Calculated properties

With ωB97X-D3(BJ), we obtain for the transition state of the gas-phase reaction CoCp(CO)2 + SiH(OSiH3)3 → CoH(CO)2 + Si(OSiH3)3(cyclo[CHCHCHCHCH]) (singlet path; second reactant: a molecular model of a hydride; surface modeled: silica) (remark: spin-contaminated) a Co-C distance (breaking bond) of 2.12 Å, a Co-C Mayer bond order (breaking bond) of 1.65, a Si-H distance (breaking bond) of 1.59 Å, a Si-H Mayer bond order (breaking bond) of 0.57, a Co-H distance (forming bond) of 1.66 Å and a Co-H Mayer bond order (forming bond) of 0.34.